Relaxed structures from a DFT study of interstitial Ta in Al4Sb3As (P-43m)

They can include metastable forms and reference structures, such as a clean host or a free molecule. Learned potentials proposed many of the starting structures, and made any amorphous part.

A periodic cell (Al24As6Sb18Ta, net moment 3 μB), relaxed in DD-RSH-CAM:
49
Lattice="-6.0351 -6.0351 6.0351 -6.0351 6.0351 6.0351 -6.0351 0 -12.0703" pbc="T T T"
Sb -9.043 -0.002 -9.053
Al -7.477 1.45 -7.483
Sb -9.079 -3.029 -6.043
As -6.029 0.026 -6.048
Sb -9.038 3.022 -6.038
Al -10.693 -4.646 -4.668
Al -13.49 -1.428 -4.595
Al -7.48 -1.404 -4.613
Al -10.635 1.463 -4.61
Al -4.597 1.456 -4.591
Sb -12.056 -3.03 -3.026
Ta -9.047 -3.002 -3.02
Sb -6.042 -3.025 -3.008
Sb -15.059 -0.005 -3.012
Sb -3.042 -0.006 -3.022
Sb -9.052 0.058 -3.015
Sb -12.071 3.024 -3.017
Al -10.623 -1.409 -1.419
Al -4.609 -1.427 -1.434
Al -13.506 1.455 -1.437
Al -7.467 1.463 -1.421
Al -10.625 4.599 -1.449
Sb -9.023 -3.031 0.008
As -12.076 0.026 0.021
As -6.025 0.019 0.016
Sb -9.065 3.023 0.005
Al -13.514 -1.438 1.453
Al -7.465 -1.424 1.454
Al -10.626 1.45 1.453
Al -4.568 1.455 1.459
Al -7.499 4.559 1.481
Sb -12.066 -3.01 3.024
Sb -6.036 -3.023 3.021
Sb -15.086 0.036 3.019
Sb -9.059 -0.005 3.021
Sb -6.035 3 3.022
Al -7.492 -4.612 4.569
Al -10.585 -1.482 4.6
Al -4.603 -1.422 4.584
Al -7.502 1.454 4.582
Al -4.567 4.561 4.557
Al -13.444 1.391 4.669
Sb -9.01 -3.031 6.047
As -6.042 0.02 6.023
Sb -9.092 3.005 6.03
As -6.072 5.954 5.981
As -12.03 -0.08 6.091
Al -10.612 1.425 7.507
Al -7.515 4.554 7.477

A periodic cell (Al24As6Sb18Ta, net moment 1 μB), relaxed in DD-RSH-CAM with forces of up to 0.13 eV/Å left:
49
Lattice="-6.0351 -6.0351 6.0351 -6.0351 6.0351 6.0351 -6.0351 0 -12.0703" pbc="T T T"
Al -7.482 1.416 -7.474
Sb -9.069 -3.031 -6.044
As -6.046 -0.027 -6.027
Sb -9.038 3.015 -6.044
Al -10.633 -4.636 -4.594
Al -13.496 -1.425 -4.585
Al -7.502 -1.405 -4.575
Al -4.596 1.423 -4.591
Al -10.638 1.467 -4.602
Sb -12.081 -3.034 -3.018
Ta -9.047 -3.004 -3.02
Sb -3.014 0.007 -3.011
Sb -9.049 0.064 -3.017
Sb -12.089 3.017 -3.012
Al -10.598 -1.408 -1.459
Al -16.638 -1.453 -1.45
Al -4.606 -1.421 -1.444
Al -13.506 1.425 -1.439
Al -7.464 1.467 -1.429
Al -10.633 4.576 -1.444
Sb -9.033 -3.033 0.012
As -12.059 -0.029 -0.004
As -6.033 0.018 0.013
Sb -9.067 3.013 0.014
Al -7.473 -1.432 1.449
Al -10.623 1.416 1.445
Al -13.504 -1.461 1.451
Al -4.575 1.465 1.452
Al -7.501 4.58 1.453
Sb -12.045 -3.019 3.018
Sb -6.032 -3.016 3.02
Sb -15.086 -0.046 3.018
Sb -9.046 0 3.027
Sb -3.021 -0.002 3.011
Sb -12.058 3.005 3.022
Sb -6.033 3.024 3.019
Al -7.479 -4.582 4.585
Al -10.606 -1.459 4.588
Al -4.596 -1.429 4.592
Al -13.505 1.398 4.598
Al -7.491 1.466 4.588
Sb -9.028 -3.012 6.044
As -12.066 -0.016 6.043
As -6.037 0.018 6.029
Sb -9.077 3.024 6.028
As -6.037 6.02 6.033
Al -10.623 1.453 7.489
Al -7.496 4.573 7.487
Sb -9.052 0.007 9.049
